| compound | space group | case | method | computed energy gap [eV] |
|---|---|---|---|---|
| Ge1 I2 La1 Y1 | - | sheet | PBE | 0.34 |
| Au2 Co1 Pt1 Si4 | #6 | - | LDA | 0.00 |